{"formula": "magnesite (MgCO3)", "sg": "R-3c", "case": "F on O's site", "xc": "r²SCAN with HSE06 band edges", "unpaired-spin count for q = +1": 0.00, "unpaired-spin count for q = 0": 1, "unpaired-spin count for q = -1": 0.00}
{"formula": "ordered Hf0.875Zr0.125O2 (100)", "sg": "P-1, #2", "case": "2 O termination above 2 O and HfZrO2", "xc": "r2SCAN meta-GGA", "specific surface energy [J m-2]": 1.69}